- PbH3Cl [Cmc21, orthorhombic]: rVV10 (remark: doubtful) hole mass (harmonic mean over directions) 1.256 m_e
- Ir3Ge [Pm-3m]: rVV10 formation energy 0.11 eV/atom
- Co3Pt2Pd2Ni [P-4m2, tetragonal]: MACE-MPA-0 (machine-learned potential) formation energy -0.02 eV/atom
- wurtzite-derived zinc silicon nitride, +5.4% [100]/[010] shear strain: mBJ median energy of the optical transitions 10.45 eV
- PbCdSTe [R3m, rhombohedral], under an applied pressure of 1 GPa: M06-2X calculated smallest direct gap 3.486 eV
- strontium peroxide [I4/mmm, tetragonal], -2% [100] uniaxial strain: r2SCAN calculated smallest direct gap 3.478 eV
- Ga13P2 [R-3m, rhombohedral]: PBEsol volume 22.7 Å³/atom
- β-NbPt3, under an applied pressure of 15 GPa: HSE03 calculated band gap 0.00 eV